Calculated properties

crystal  space group  functional  resistivity times mean free path, ρλ (along c) [10⁻¹⁶ Ω m²]
tetragonal Zr2TiNbGe2  P-4m2, No. 115  r2SCAN  23.81
SrIrAs  P63/mmc  r2SCAN  60.31
tetragonal Zr3ZnAl2  P4/mmm, No. 123  PBEsol  20.54
Pd3Cu  I4/mmm  r2SCAN  9.573